First-principles data

| Crystal | Space group | Functional | Refractive index extrapolated to infinite wavelength | ε$_{inf}$ | Index of refraction at 589 nm | Birefringence in the long-wavelength limit | 589 nm birefringence | Energy at which direct absorption first reaches 1 per micrometre [eV] |
|---|---|---|---|---|---|---|---|---|
| La$_{3}$NS$_{3}$ | #62 | r2SCAN shifted to the HSE06 gap | 2.51 | 6.31 | 2.69 | 0.016 | 0.023 | 2.80 |